r2SCAN+rVV10 run on amorphous ZrF4, ligand transfer F* + Si(CH3)4 → CH3* + SiF(CH3)3, which hands CH3 to a top Zr atom (originally bonded to 6 F), 1.39 nm² cell (remark: one site of one small amorphous model) finished: C-Zr separation at the saddle point (bond formed in the reaction) = 2.31 Å, Si-F separation at the saddle point (bond formed in the reaction) = 1.95 Å, Si-C separation at the saddle point (bond broken in the reaction) = 2.50 Å, F-Zr separation at the saddle point (bond broken in the reaction) = 2.06 Å, lower bound on the imaginary-mode wavenumber of the transition state = 215 cm-1